DFT results

LuCo4Ge2(1 1 0) surface (space group P42/mnm) | r2SCAN | γ_surf 1.55 J/m^2
AgAu2BiO (space group I4/mmm) | r²SCAN+rVV10 | net magnetic moment μ 0.00 μB/atom
In7Si (space group P21/m) | r2SCAN | volume 25.6 Å^3/atom
V3O4 (space group C2/c) | r²SCAN+U (remark: not an altermagnet) | current spin polarization P (maximized over direction) 0.00 % | maximum altermagnetic spin splitting 0.00 eV | average altermagnetic (AM) splitting of opposite-spin bands 0.000 eV
Mg5B2 (space group P-6m2), compare: mixture | BEEF-vdW | energy of formation ΔEf at the BEEF-vdW level -0.027 eV/atom | formation energy uncertainty from the BEEF-vdW ensemble 0.049 eV/atom | spread in the energy relative to the mixture of competing phases 6 meV per atom | share of ensemble functionals that energetically favor it over the mixture of competing phases 0.00 %
V3NiSb5 (space group Cmc21) | r²SCAN+rVV10 | theoretical band gap 0.00 eV
GeTeS4 (space group P1) | r²SCAN+rVV10 | volume 26.7 Å^3/atom
NaCdAs (space group P-62m) | r2SCAN | net magnetic moment μ 0.00 μB/atom
Sc3ZrN (space group P63/mmc) | r2SCAN (remark: the magnetic order is undecided) | max. atomic moment 0.36 μ_B | magnetic energy difference ΔE = E_other − EFM (lowest-energy other order) -3 meV per magnetic atom
AuP (space group P21/c) | r²SCAN+rVV10 | volume 22.7 Å^3/atom
Ca2MgO3 (space group Imm2) | r2SCAN | heat of formation -3.07 eV/atom
BeMnAlBO6 (space group C2) | HSE06 | net magnetic moment μ 0.00 μB/atom
Cu3SnO5 (space group C2/c) | r²SCAN+U | theoretical band gap 1.50 eV
BaCrMoTe4 (space group P-1) | r2SCAN | heat of formation -0.79 eV/atom
YScV2Ge2 (space group I4mm) | r2SCAN | shear elastic modulus 60 GPa | elastic modulus (E) 148 GPa
InAl2TiO6 (space group R-3) | r²SCAN+U | volume 11.9 Å^3/atom
Ti17MnO3 (space group R3m), double counting: fixed, bands: r2scan, kelvin: 600 | r²SCAN+DMFT at 600 K with a fixed double counting, paramagnetic | PM-state E_gap (DMFT) 0.0 eV | DMFT instantaneous local magnetic moment 3.26 μ_B
BaHf5Sn3 (space group P-6m2) | r2SCAN (remark: the magnetic order is undecided) | max. atomic moment 0.33 μ_B | saturation magnetisation μ_0M_s 0.10 T | magnitude of the spin polarisation of the Fermi-level density of states 37 %
Cs4PH2I3(1 0 1) surface (space group Fmm2) | r2SCAN | γ_surf 0.14 J/m^2
ZrO(NO3)2 (space group P21) | r²SCAN+rVV10 | theoretical min. direct gap 3.97 eV
Si6B7P7H36 (space group R3) | DD-r²SCANH | difference between the lowest direct and fundamental band gaps (E_dir − Eg) in DD-r2SCANH 0.01 eV
B1 RbF | HSE06 | theoretical min. direct gap 7.78 eV [experiment: band gap = 10.3 eV (rock salt, mostly low-temperature values)]
Mg2TaN3(0 1 0) surface (space group Fddd) | r2SCAN | γ_surf 1.23 J/m^2
CoWO3(BO3) (space group P21/m) | r²SCAN+U | density ρ 4.57 g/cm³